We ran transition-state theory on r2SCAN+rVV10 with PBEsol's prefactor on a single adsorbed gold atom on (111)-oriented rhodium strained 3% in biaxial tension (remark: not checked against measurements; the slab's magnetism may be an artefact) and found that its Γ_hop per path in the easiest direction at 25 °C is 5.3e+09 s⁻¹, its Γ_hop per path in the easiest direction at 100 °C is 1.6e+10 s⁻¹ and its Γ_hop per path in the easiest direction at 250 °C is 5.4e+10 s⁻¹. We ran r2SCAN+rVV10 on 1L-SiS in the SnS-type phase (in a form that is relaxed from a start with the two planes slid opposite ways, and the metals close together between the chalcogens, on the polar form's lattice) (remark: not checked against measurements; the gap closes away from the polar form, so it's sensitive to the k-mesh; the gap closes, so it's sensitive to the k-mesh) and found that its energy relative to the polar phase is -427.31 meV per 4-atom cell. When a Zn atom (bonded to 4 O; 3.01 Å from the defect) at two interstitial H from a split H2 (charge 0; as one H on metal and a hydroxyl; the metals nearest to either H are Zn at 1.7 Å, Zn at 1.8 Å, Zn at 2.2 Å, In at 2.6 Å and In at 2.8 Å) in amorphous InGaZnO_x (In/Ga/Zn molar ratio 2/1/3) is calculated with r²SCAN (remark: not checked against measurements; a learned potential made the glass; with the core hole its sign may differ), the Zn 1s BE shift (initial state only) vs. mean Zn BE of the defect-free film is 0.05 eV and the initial-state Zn 1s core-level binding energy shift relative to the same atom in the defect-free structure is 0.04 eV. We ran BEEF-vdW on rev-vdW-DF2 geometries on an ordered monolayer of the carboxylic acid C3H6O2 (R-COOH → RCOO* + H*, R = ethyl, H* on a surface anion) on unmodified AlN (10-10) surface (molecules packed at 4.32 per nm², 2 to a cell) (remark: not checked against measurements) and found that its ΔE_rxn per molecule (vs uncoated surface + gas, negative if favourable) is -3.95 eV. We ran r²SCAN on an O atom (bonded to 1 In, 1 Ga and 2 Zn; 3.03 Å from the defect) at interstitial H (charge -1; as H on metal; nearest metals Ga at 1.7 Å, Zn at 1.8 Å, Zn at 2.3 Å, Ga at 2.4 Å and Ga at 3.5 Å) in amorphous InGaZnO_x (In/Ga/Zn molar ratio 1/1/2) (remark: such values missed their lab check; a learned potential made the glass; usually not the lowest form at this charge) and found that its ¹⁷O quadrupole coupling C_Q (eQV_zz/h) is 3.38 MHz and its η (EFG) is 0.38. When the reaction Zr(OCH3)2* + F* + CH3OH(g) → Zr(OCH3)3* + HF(g) at a top Zr atom (originally bonded to 6 F) on beta-ZrF4 (-111) (cell area 1.80 nm²) is calculated with RPBE//r2SCAN+rVV10 (remark: not checked against measurements; a state may be metastable), the reaction energy of the ligand's uptake is 0.81 eV. When a bilayer of WSiGeN4 (N-Si-N-W-N-Ge-N from the bottom) on MoSi2N4 in AbBcBbA BaAcAaB stacking (site order bottom to top, uppercase = anion, coherently strained layers) is calculated with optB86b-vdW (remark: not checked against measurements), the interlayer distance between facing atomic planes is 2.870 Å, the electrostatic potential of the top vacuum region relative to the bottom one is -545.3 mV, the interlayer shear phonon frequency with the layers treated as rigid is 22.9 cm-1 and the rigid-layer breathing mode frequency is 31.2 cm-1. When an Au substitutional on Ga in monoclinic gallium(III) oxide (Ga site surrounded by 6 O atoms averaging 2.00 Å away, m_tot(q = -1) = 1 μB, m_tot(q = -2) = 0 μB) is calculated with DD-r2SCAN (remark: it has rearranged away from the named sites; the host also self-traps holes; such values missed their lab check), the E_em for hole capture at q = -2 (vertical, if radiative) is 2.59 eV. When CH4* dissociation to CH3* + H* on the Ni/Si termination of NiSi(111), CH3-precovered at 5.2 nm⁻² (A = 1.16 nm²) is calculated with rev-vdW-DF2, the C-H bond length in the transition state (breaking bond) is 1.78 Å, the rigid-slab imaginary frequency at the first-order saddle point, given as a positive number is 603 cm-1, the net Bader charge of the adsorbate at the transition state is -0.32 e and the ZPE correction to the forward barrier is -0.10 eV. We ran HSE06 ΔSCF on a Hf atom (bonded to 5 O at 1.96 to 2.28 Å and 2 H at 2.00 to 2.33 Å; bonded to the added H; 1.5 Å into the amorphous HfO2 from the interface) at an O vacancy with added 2 H (charge 0; 0.6 Å into the amorphous HfO2 from the interface) in a stack of a-HfO2-coated a-SiO2 (remark: atoms' shifts narrowly missed their lab check; one small model of the interface; includes a wider rearrangement of the stack; the frozen core made Hf's shifts 21% too large in test molecules) and found that its Hf 4f binding energy shift relative to the average inside the defect-free amorphous HfO2 is -0.06 eV. When an O atom (bonded to 2 In and 1 Ga; 3.97 Å from the defect) at an O vacancy (charge 0; the missing O was bonded to 2 In and 2 Ga; nearest metals In at 1.9 Å, Ga at 1.9 Å, Ga at 2.4 Å, In at 2.4 Å and In at 3.6 Å) in amorphous In-Ga-Zn oxide (In:Ga:Zn = 2:3:1) is calculated with r²SCAN (remark: such values missed their lab check; a learned potential made the glass), the ¹⁷O quadrupole coupling C_Q (eQV_zz/h) is 3.83 MHz and the η (EFG) is 0.84. We ran HSE on a Bi substitutional on Zn in cubic ordered ZnSe0.25S0.75 (P-43m) (ordered compound, μ_i set to the pure elements) (remark: not checked against measurements) and found that its E_form (E_F at midgap) is 2.88 eV, its q minimizing the formation energy E_f(q) at E_F = E_g/2 above the VBM is 1 e, its formation energy in the +1 charge state with the Fermi level at the valence band maximum is 1.37 eV, its formation energy in the 0 charge state with the Fermi level at the valence band maximum is 3.61 eV and its formation energy in the -1 charge state with the Fermi level at the valence band maximum is 6.40 eV. We ran r2SCAN+rVV10 with PBEsol's Born charges and ε∞ on perovskite SrZrO3 with 1 Y for Zr and 1 F for O in 8 formula units (lowest arrangement found, stress-free, space group P1, pseudocubic axes a ≤ b ≤ c, single domain at 0 K and fixed strain) (remark: this method missed its lab check; the cell is polar, so this may be a frozen ferroelectric's response) and found that its minimum eigenvalue of the total (electronic + ionic) dielectric tensor is 28.8, its intermediate principal value of the static permittivity tensor is 30.7 and its max. principal static k-value is 36.5. We ran binary-encounter-Bethe (BEB) theory on G0W0 levels//ωB97X-D3(BJ) on gaseous V(NH2)2 (name: diamidovanadium) (remark: not checked against measurements) and found that its Maxwellian EII rate coefficient at kT_e = 2 eV is 7.2e-16 m³/s, its Maxwellian EII rate coefficient at kT_e = 3 eV is 4.2e-15 m³/s, its Maxwellian EII rate coefficient at kT_e = 5 eV is 2.1e-14 m³/s and its Maxwellian EII rate coefficient at kT_e = 10 eV is 8.7e-14 m³/s. We ran DD-PBE0 on HSE06 geometries on H in an interstitial position next to a La substitutional on Zr in m-zirconium dioxide (charge -1, spin 1/2, about C1 symmetry, nucleus: La with 7 O at 2.26 to 2.46 Å, part of the defect, 3.61 Å from the atom with the most spin) (remark: hardly checked against measurements for such a metal; this charge is never the stable one; the isotropic part lacks core polarization) and found that its isotropic part of the ¹³⁹La hyperfine tensor is -3.80 MHz and its anisotropic HF constant b of ¹³⁹La (defined by A∥ = a + 2b) is 0.47 MHz. We ran ωB97M-V/C-PCM//B3LYP-D4 on the aqueous cleavage of the Si-Cl bond of Si(SiH3)3-Cl (a cluster model of silicon after a halogen's etch) by OH⁻ (no further explicit waters, etchant at 1 mol/L, direct path with no adduct) (remark: this method missed its lab check; with so few waters the separated reactants lie too high, so the etchant seems too reactive) and found that its Gibbs energy change ΔG for forming the prereaction complex from the separated reactants at 25 °C is 21.5 kJ mol⁻¹ and its free energy of the product complex with respect to the isolated reactants at 25 °C is -172.1 kJ mol⁻¹.